Computed values

Within r2SCAN+U, La2MnFeO6 (lanthanum manganese iron oxide) (space group No. 2) is found to have a largest atomic moment of 3.93 μB, a magnetisation of 0.38 T and a lead of parallel spins over the best other order of -84 meV per magnetic atom.
Within r2SCAN+U, Ba4Fe4O9 (barium iron oxide) (space group No. 65) is found to have a largest atomic moment of 3.90 μB, a magnetisation of 0.00 T and a lead of parallel spins over the best other order of -177 meV per magnetic atom.
Cu4Be3B3S10 (space group No. 5) was studied in DFT (PBE), where its largest atomic moment equals 0.10 μB, its magnetisation equals 0.03 T, its size of the spin polarisation at Fermi level equals 29 % and its lead of parallel spins over the best other order equals 1 meV per magnetic atom.
Within r2SCAN+rVV10, YFeN2 (yttrium iron nitride) (space group No. 122) is found to have a largest atomic moment of 3.28 μB, a magnetisation of 0.00 T and a lead of parallel spins over the best other order of -374 meV per magnetic atom.